According to ωB97M-V/SMD//B3LYP-D4 with no outer waters, [Rh(C6H5N3)(H2O)5]3+ in water (octahedral, singlet, ligand bound by 1 ring N, protonated at ring N; ligand, in any protonation state: benzotriazole) has a HOMO energy of -9.562 eV, a LUMO energy (may be a diffuse state) of -0.805 eV, a continuum solvation energy of -1735.5 kJ/mol and a dipole moment (about the center of mass) of 11.84 D.

According to ωB97M-V/SMD//B3LYP-D4 with no outer waters, aqueous [Ba(OH)(H2O)7]⁺ (dodecahedral, singlet) has a HOMO energy of -9.860 eV, a LUMO energy (may be a diffuse state) of 0.268 eV, a continuum solvation energy of -349.9 kJ/mol and a dipole moment (about the center of mass) of 11.16 D.

At the ωB97M-V/SMD//B3LYP-D4 with no outer waters level, the aqueous [Cr(C2H4NO2)(OH)(H2O)3]⁺ ion (octahedral, quartet, ligand bound by 1 amine N and 1 carboxyl O; ligand, in any protonation state: glycinate) shows a HOMO energy of -9.904 eV, a LUMO energy (may be a diffuse state) of 0.445 eV, a continuum solvation energy of -395.0 kJ/mol and a dipole moment (about the center of mass) of 10.14 D.

According to ωB97M-V/SMD//B3LYP-D4 with no outer waters, the aqueous [InI2(H2O)4]⁺ ion (distorted octahedral, S = 0) has a HOMO energy of -9.203 eV, a LUMO energy (may be a diffuse state) of -0.344 eV, a continuum solvation energy of -409.0 kJ/mol and a dipole moment (about the center of mass) of 22.00 D.

At the ωB97M-V/SMD//B3LYP-D4 with no outer waters level, aqueous [Ni(C3H4N2)2(OH)(H2O)3]⁺ (octahedral, triplet, ligand bound by 2 ring N, protonated at ring N ×2; ligand, in any protonation state: imidazole) shows a HOMO energy of -9.111 eV, a LUMO energy (may be a diffuse state) of 0.645 eV, a continuum solvation energy of -283.2 kJ/mol and a dipole moment (about the center of mass) of 9.54 D.

According to ωB97M-V/SMD//B3LYP-D4 with no outer waters, the aqueous [Co(C5HF6O2)(H2O)4]⁺ ion (octahedral, quartet, ligand bound by 2 carbonyl O; ligand, in any protonation state: hexafluoroacetylacetonate) has a HOMO energy of -9.538 eV, a LUMO energy (may be a diffuse state) of -0.305 eV, a continuum solvation energy of -337.0 kJ/mol and a dipole moment (about the center of mass) of 19.51 D.